## ThCr2Si2-type GdIr$_2$Si$_2$
DFT-r2SCAN results
remark: not the ground state
DOS near E$_F$ (about ±0.4 eV): 0.305 states/eV per atom
spin polarization near the Fermi level: 3.95 %
highest spin magnetic moment among all atomic sites: 7.107 μ_B